MS-B86bl predicts that Ir5Pt (Cmmm) has a density of electronic states g(E) within roughly 0.2 eV on either side of the Fermi level of 0.983 states/eV per atom. r2SCAN+rVV10 predicts that the CaGe2Zn3 (100) surface (C2/m) (14.4 Å film) has a density of electronic states g(E) within roughly 0.2 eV on either side of the Fermi level of 0.311 states/eV per atom.